Q: What does PBEsol on HSE06 geometries give for a hydrogen–niobium defect pair (H_i–Nb_Hf) in m-HfO2 (charge -1, spin 1/2, about C1 symmetry, nucleus: Hf with 7 O at 2.01 to 2.27 Å, 3.9 Å from the atom with the most spin) (remark: hardly checked against measurements for such a metal; the isotropic part lacks core polarization)?
A: The isotropic hyperfine coupling constant of ¹⁷⁷Hf is 7.10 MHz and the ¹⁷⁷Hf anisotropic hyperfine parameter b (A∥ = a + 2b) is 0.45 MHz.

Task: estimate the PBEsol on HSE06 geometries result for a silicon–aluminum defect pair (Si_Hf–Al_Hf) in HfZrO4 in Pc, #7 (polar orthorhombic phase, Hf and Zr in alternate (001) planes, charge 0, spin 1/2, about C1 symmetry, nucleus: Hf with 7 O at 2.05 to 2.37 Å, 3.6 Å from the atom with the most spin) (remark: a lower, rearranged state exists; the isotropic part lacks core polarization).
Answer: isotropic hyperfine coupling constant of ¹⁷⁷Hf -8.84 MHz and ¹⁷⁷Hf anisotropic hyperfine parameter b (A∥ = a + 2b) 0.77 MHz

Task: estimate the PBEsol on HSE06 geometries result for an antimony atom occupying a hafnium lattice site (Sb_Hf) in HfSiO4 in I4_1/amd, #141 (charge 0, spin 1/2, about D2d symmetry, nucleus: Hf with 8 O at 2.11 to 2.26 Å, 6.59 Å from the atom with the most spin, mean of 4 alike) (remark: this charge is never the stable one; the isotropic part lacks core polarization).
Answer: isotropic hyperfine coupling constant of ¹⁷⁷Hf 4.39 MHz and ¹⁷⁷Hf anisotropic hyperfine parameter b (A∥ = a + 2b) 0.30 MHz

Task: estimate the DD-PBE0 on HSE06 geometries result for a hafnium–hafnium defect pair (Hf_Al–Hf_Al) in AlN (charge -1, spin 1/2, about Cs symmetry, nucleus: Hf with 5 N at 2.04 to 2.93 Å, part of the defect and with the most spin, mean of 2 alike) (remark: hardly checked against measurements for such a metal; the orbital term is left out, and may be large; the isotropic part lacks core polarization).
Answer: isotropic hyperfine coupling constant of ¹⁷⁷Hf 1.73 MHz and ¹⁷⁷Hf anisotropic hyperfine parameter b (A∥ = a + 2b) -6.87 MHz

Q: What does PBEsol on HSE06 geometries give for a hafnium–fluorine defect pair (Hf_La–F_O) in A-La2O3 (charge -1, spin 1/2, on the O site with 6 La at a mean 2.73 Å, about C1 symmetry, nucleus: Hf with 5 O at 2.04 to 2.13 Å, part of the defect, 4.2 Å from the atom with the most spin) (remark: the cell is far too small for this state; the isotropic part lacks core polarization)?
A: The isotropic hyperfine coupling constant of ¹⁷⁷Hf is 1.58 MHz and the ¹⁷⁷Hf anisotropic hyperfine parameter b (A∥ = a + 2b) is 1.32 MHz.